Computed values

rev-vdW-DF2 predicts that Ge₂Si (I-4m2) has a frequency of the lowest Γ-point optical mode (negative values denote imaginary frequencies) of 78.16 1/cm.
DFT (PBEsol) gives ZnAu (Fd-3m) (lattice fixed to that of LiZn) a frequency of the lowest Γ-point optical mode (negative values denote imaginary frequencies) of 151.4 1/cm.
DFT (PBEsol) gives CuAu-ordered GaInSb₂ (P-4m2) (under uniaxial strain of +1.6% in the [100] direction, other dimensions fixed) a frequency of the lowest Γ-point optical mode (negative values denote imaginary frequencies) of 43.42 1/cm.
DFT (PBEsol) predicts that YH₂ (Fm-3m) (lattice fixed to that of LaH₂) has a frequency of the lowest Γ-point optical mode (negative values denote imaginary frequencies) of 632.7 1/cm.
MACE-MPA-0 (machine-learned potential) predicts that AlScAs₂ (Pnma) has a frequency of the lowest Γ-point optical mode (negative values denote imaginary frequencies) of 53.33 1/cm.
PET-MAD-S 1.6 (machine-learned potential) gives Hf3Ti5Si8 (Pm) a frequency of the lowest Γ-point optical mode (negative values denote imaginary frequencies) of 106.9 1/cm.
DFT (PBEsol) predicts that cubic AlF₃ (ε_biax = +1.5% in the (111) plane) has a frequency of the lowest Γ-point optical mode (negative values denote imaginary frequencies) of 208.7 1/cm, an average electronic part of the relative permittivity of 1.915, an isotropically averaged refractive index n(λ → ∞) of 1.384 and a Δn (ne − no) of -0.006. Measurements on unstrained AlF3 (R-3c) find a refractive index of 1.38 (average index).
DFT (PBEsol) gives a nanosheet of MoTe₂ (uniaxially strained in-plane by -0.8%, normal to a shortest lattice vector) a frequency of the lowest Γ-point optical mode (negative values denote imaginary frequencies) of 117.8 1/cm.
MACE-MPA-0 (machine-learned potential) predicts that Al₂LaC (P6₂22) has a frequency of the lowest Γ-point optical mode (negative values denote imaginary frequencies) of 57.96 1/cm.
MACE-MPA-0 (machine-learned potential) predicts that AlGaO₃ (R-3) has a frequency of the lowest Γ-point optical mode (negative values denote imaginary frequencies) of 169.2 1/cm.
PET-OMat-S (machine-learned potential) predicts that ZrTi₂VN₄ (P2/m) has a frequency of the lowest Γ-point optical mode (negative values denote imaginary frequencies) of -43.77 1/cm.
DFT (PBEsol) gives Ni4Al3In (Im-3m) a frequency of the lowest Γ-point optical mode (negative values denote imaginary frequencies) of 84.88 1/cm.